Calculated properties

Cs3KNp2Se6 in C2/m, No. 12 was studied in r2SCAN+rVV10, where its splitting between the top valence band and the next same-spin band equals 0.03 eV. Within r2SCAN+U+rVV10, KTlMnBr4 in P21/m is found to have a splitting between the top valence band and the next same-spin band of 0.00 eV. Within r2SCAN+U, 8H hexagonal perovskite Ba2CrTaO6 is found to have a splitting between the top valence band and the next same-spin band of 0.00 eV. Within r2SCAN+rVV10, Ag2MnSiSe4 in Pmn2_1, No. 31 is found to have a splitting between the top valence band and the next same-spin band of 0.00 eV. Bi2MnTiO6 in Pm, No. 6 was studied in r2SCAN+U, where its splitting between the top valence band and the next same-spin band equals 0.00 eV. SCBO (SrCu2(BO3)2) in I-42m, No. 121 was studied in r2SCAN, where its splitting between the top valence band and the next same-spin band equals 0.13 eV. RbMnCr2O8 in P-1 was studied in r2SCAN+U, where its splitting between the top valence band and the next same-spin band equals 0.75 eV. CoVS3 in P2_1/m, No. 11 was studied in r2SCAN+rVV10, where its splitting between the top valence band and the next same-spin band equals 0.40 eV. weberite Na2NiGaF7 was studied in r2SCAN+U, where its splitting between the top valence band and the next same-spin band equals 0.16 eV. Within r2SCAN+U, Cs2CeFe2O6 in R-3m, No. 166 is found to have a splitting between the top valence band and the next same-spin band of 0.02 eV. CsMo4O4(P3O10)(P2O7)2 in P-1 was studied in r2SCAN+U, where its splitting between the top valence band and the next same-spin band equals 0.05 eV. Within r2SCAN+U, PuVO3 in P-1, No. 2 is found to have a splitting between the top valence band and the next same-spin band of 0.00 eV. SrNiF4 in Cmc2_1, No. 36 was studied in r2SCAN+U, where its splitting between the top valence band and the next same-spin band equals 0.00 eV. Within r2SCAN+U, SrCeInBr6 in P-31c, No. 163 is found to have a splitting between the top valence band and the next same-spin band of 0.00 eV and a depth of the opposite-spin valence-band top below the VBM of 0.20 eV. Within r2SCAN+U, Mg6FeVO8 in Cmmm, No. 65 is found to have a splitting between the top valence band and the next same-spin band of 0.06 eV. Within r2SCAN+rVV10, C6H18FeHgN4S5Sb2 in P-1 is found to have a splitting between the top valence band and the next same-spin band of 0.71 eV.